Simulation summary

| formula | case | method | remark | isotropic ¹⁷O hyperfine coupling [MHz] | principal ¹⁷O hyperfine value (smallest in size) [MHz] | principal ¹⁷O hyperfine value (middle in size) [MHz] | principal ¹⁷O hyperfine value (largest in size) [MHz] |
|---|---|---|---|---|---|---|---|
| amorphous InGaZnO4 | O atom (neighbours Ga at 1.84 Å (which has 4 O), Zn at 1.87 Å (4 O), Zn at 1.94 Å (5 O); 2.57 Å from the defect) at interstitial H (charge 0; as H on metal; nearest metals Zn at 2.0 Å, Ga at 2.5 Å, Zn at 2.6 Å, Ga at 2.8 Å and Ga at 3.2 Å) | HSE06 on r²SCAN geometries | a learned potential made the glass; the structure isn't a minimum in HSE06; this form is never the stable one in HSE06 | -14.7 | -6.0 | -6.2 | -32.0 |